First-principles data

1. (100)-oriented CeTiGe surface (No. 129), 4.0 Å thick layer: GAM net spin moment 0.90 μB per atom
2. (100)-oriented Ir3Co surface (No. 44), 5.4 Å thick layer: r2SCAN meta-GGA net spin moment 0.96 μB per atom
3. Hf2ZrV2Se10 (C2/m), sheet, 2 layers: rVV10 net spin moment 0.15 μB per atom
4. (100)-oriented CaRhCoP2 surface (No. 119), 7.8 Å thick layer: r2SCAN meta-GGA net spin moment 0.00 μB per atom
5. Mn4Rh3AuSb4 (No. 215): LAK net spin moment 1.32 μB per atom
6. (100)-oriented trirutile nickel tantalate surface, 4.7 Å thick layer: r2SCAN meta-GGA net spin moment 0.22 μB per atom
7. MnNi2S6 (No. 12), ultrathin sheet, 2-layer-thick film: HSE06 hybrid DFT net spin moment 0.33 μB per atom
8. Pt5NiCu6 (Immm), (001) surface, 5.7 Å film: HSE06 hybrid DFT net spin moment 0.08 μB per atom
9. (110)-oriented Ta5Mn4Fe surface (No. 123), 8.6 Å thick layer: HSE06 hybrid DFT net spin moment 0.55 μB per atom
10. FeCo2B4 (No. 71): r2SCAN meta-GGA net spin moment 0.37 μB per atom
11. Co5Ni4Cu3 (No. 8): DFT (PBEsol) (remark: doubtful: a reported test of magnetic order or of stability may not show what is said of it) net spin moment 0.86 μB per atom
12. MnFe2Pt8 (C2/m): HSE06 hybrid DFT net spin moment 1.31 μB per atom